Compound	Symmetry	Case	Functional	Result
Re3B4	P63/mmc	-	DFT-r2SCAN	cell volume per atom 9.9 Å³/atom
CuGaTeSe	Cc	(010) surface	r²SCAN+rVV10	ionization potential 5.09 eV
LiAg2SbS4	Pmn21, orthorhombic	-	r²SCAN+rVV10	calculated smallest direct band-gap energy Eg,dir 0.96 eV
Hf2ZnGaGe2	Immm, orthorhombic	-	DFT-r2SCAN	modulus of elasticity in shear 46 GPa; E 121 GPa
CsTlBaPt2Ir4B7N7Te12	P3, trigonal	-	DFT-HSE06	calculated Eg 0.41 eV
Sc3ZrC3	I4132, cubic	hydrogen interstitial	DFT-PBEsol	H binding energy (one added atom) 1.37 eV; V(host + one H atom) − V(host) -2.0 Å^3; change in total magnetic moment of the cell on adding one H atom -0.93 μB
Pb2Ac2O7	P21, monoclinic	-	DFT-HSE06	calculated smallest direct band-gap energy Eg,dir 1.71 eV; calculated electronic band gap Eg with SOC included 1.63 eV
LaAcN2	R-3m, rhombohedral	-	r²SCAN+rVV10	magnetization M 0.00 μB/atom
NaSc4As2Te3	P63/mmc, hexagonal	-	DFT-r2SCAN	cell volume per atom 24.5 Å³/atom
RbSnGeSiP3	Pnma, orthorhombic	-	r²SCAN+rVV10	cell volume per atom 25.7 Å³/atom
In4As3S	I-42m, tetragonal	-	r²SCAN+rVV10	cell volume per atom 28.6 Å³/atom
PtAg2	Cmcm, orthorhombic	(010)-oriented surface	r²SCAN+rVV10	E_vac − EF 4.81 eV
NbPt6V3Te3Se9S8	P3, trigonal	-	DFT-r2SCAN	E_f -0.68 eV/atom
Na3Lu4YAg2O10	P-3m1, trigonal	-	DFT-HSE06	calculated smallest direct band-gap energy Eg,dir 4.42 eV
PbPtI6	P-31c, trigonal	-	r²SCAN+rVV10	E_f -0.34 eV/atom
CoThN	P42/mmc	-	DFT-r2SCAN	maximum local magnetic moment 1.22 μB; net magnetization 0.00 T; modulus of the electron spin polarization P(EF) 0.00 %; magnetic energy difference ΔE = E_other − EFM (lowest-energy other order) -78 meV per magnetic atom
NZP-type SrTi4(PO4)6	-	-	r²SCAN+U	K0 68 GPa
LaSmYMgO5Cl	P21/c, monoclinic	-	DFT-r2SCAN	K0 89 GPa
RuIr2Zn9	P63/mmc, hexagonal	(10-11)-oriented surface	DFT-r2SCAN	E_surf 1.28 J m-2
Pd11Au2Hg2InSb2	Cmmm, orthorhombic	(010)-oriented surface	DFT-r2SCAN	E_surf 0.59 J m-2
Lu2CuAl	P4/mmm, tetragonal	(212)-oriented surface	DFT-r2SCAN	E_vac − EF 3.35 eV
K2BiPaO6	Fm-3m, cubic	-	PET-MAD, harmonic, on a structure that the potential relaxed and DFT didn't	lowest zone-center optical phonon frequency (MLIP, imaginary shown as negative) 38 cm⁻¹; highest zone-centre mode wavenumber from an ML force field neglecting LO/TO splitting 718 cm⁻¹; lowest phonon frequency at cell-doubling wavevectors from a machine-learning potential (negative if imaginary) 49 cm⁻¹; frequency of the most unstable phonon mode with a machine-learned interatomic potential (negative, or 0 if all modes are stable) 0 cm⁻¹; highest phonon frequency from a machine-learned interatomic potential 761 cm⁻¹; average vibrational frequency calculated with a machine-learned force field 268 cm⁻¹
H2BPO5	P1	-	r²SCAN+rVV10	K0 45 GPa
In2WO6	P321, trigonal	-	DFT-r2SCAN	K0 168 GPa